Within r²SCAN+D3(BJ)-ATM, MgRu2Ge2 [P4/mbm] is found to have a D(E) averaged from about 0.4 eV below to about 0.4 eV above EF of 0.351 states/eV per atom.

monoclinic tungsten titanium vanadium oxide W2TiVO8 [No. 10] was studied in OFR2 (remark: not the ground state), where its D(E) averaged from about 0.4 eV below to about 0.4 eV above EF equals 0.439 states/eV per atom, its spin polarization ratio near the Fermi energy equals 27.85 % and its largest atomic spin magnetic moment equals 1.890 μ_B.

monoclinic yttrium indium selenide Y4In5Se3 [No. 12] was studied in DFT (PBEsol), where its D(E) averaged from about 0.4 eV below to about 0.4 eV above EF equals 0.439 states/eV per atom.

orthorhombic intermetallic Ti3Nb3Al10 [No. 65] was studied in hybrid DFT (HSE06), where its D(E) averaged from about 0.4 eV below to about 0.4 eV above EF equals 0.363 states/eV per atom.

Within hybrid DFT (HSE06), V2MoAl [P42/mmc] is found to have a D(E) averaged from about 0.4 eV below to about 0.4 eV above EF of 0.721 states/eV per atom.

monoclinic intermetallic Mg6Sn5Bi [No. 12] was studied in r²SCAN+rVV10, where its D(E) averaged from about 0.4 eV below to about 0.4 eV above EF equals 0.378 states/eV per atom.

Neutral interstitial O (O_i) in rhombohedral intermetallic Sr4CaAl9 [No. 166] (28-atom cell) was studied in hybrid DFT (HSE06), where its D(E) averaged from about 0.4 eV below to about 0.4 eV above EF equals 0.332 states/eV per atom.

A neutral Zr-on-Hf antisite in HfZrTi2Si8 [Pmm2] (48-atom cell) was studied in r²SCAN+SOC, where its D(E) averaged from about 0.4 eV below to about 0.4 eV above EF equals 0.255 states/eV per atom.